compound & space group & case & theory & remark & substitution energy E_sub [eV] \\
\hline
Ag2SnSTe2 & Cm, monoclinic & substitutional Bi impurity at the Te site, 1-in-12 replacement & PBEsol & - & 0.97 \\
Ta3Si & P1, triclinic & substitutional Ti impurity at the Ta site (4-fold site), 1-in-24 replacement & r2SCAN+D3(BJ)-ATM & doubtful: it includes the strain energy of another functional's geometry & -0.30 \\
LiZnCl3 & Cmc2_1, orthorhombic & substitutional Cu impurity at the Zn site, 1-in-6 replacement & BEEF-vdW & doubtful: it includes the strain energy of another functional's geometry & 2.40 \\
fluorite-type PtSn2 & Fm-3m, cubic & substitutional Sc impurity at the Sn site, 1-in-16 replacement & MACE-MPA-0 (machine-learned potential) & - & -1.92 \\
RbKPdBr4 & Pmmm, orthorhombic & substitutional Ba impurity at the Rb site, 1-in-8 replacement & AM05 & - & -2.00 \\
Ti3Co2Pd2As4 & Pm, monoclinic & substitutional Ir impurity at the Pd site (10-fold site), 1-in-6 replacement & HSE06 & - & 0.65 \\
Na2MnGeO4 & Pc & Cu substituting for Mn, 1 in 4 & PBEsol & - & 1.93 \\
HfTi3Mo4C8 & P-1, triclinic & substitutional N impurity at the C site (site 2 of 3), 1-in-24 replacement & PBEsol & - & -1.47 \\
MgZr3N & Pm-3m, cubic & substitutional As impurity at the N site, 1-in-8 replacement & PET-OMat-S (machine-learned potential) & - & 3.98 \\
cubic Hf3N4 & I-43d & Sb substituting for Hf, 1 in 12 & PBEsol & - & 7.11 \\
Y3ScO6 & R-3, rhombohedral & substitutional vanadium impurity at the Sc site (site 1 of 2), 1-in-4 replacement & r²SCAN & - & 2.97 \\
chalcopyrite cadmium germanium phosphide & - & substitutional Cl impurity at the P site, 1-in-16 replacement & r²SCAN & - & 0.25 \\
Sr2Au4InSn3 & C222 & Ga substituting for Au (site 2 of 3), 1 in 12 & PET-OMAD-S (machine-learned potential) & - & 0.29 \\
Ti3HfCN3 & Pm-3m, cubic & substitutional Zr impurity at the Hf site, 1-in-4 replacement & r2SCAN+SOC & - & 0.16 \\
Ga4AlP2Sb3 & Cm, monoclinic & substitutional N impurity at the P site (next to 1 Al and 3 Ga), 1-in-6 replacement & TM & doubtful: it includes the strain energy of another functional's geometry & 1.21 \\
Al4Hf2ZrC6 & R-3m, rhombohedral & substitutional Ga impurity at the Al site (site 1 of 2), 1-in-16 replacement & r2SCAN+SOC & doubtful: it includes the strain energy of another functional's geometry & 1.13 \\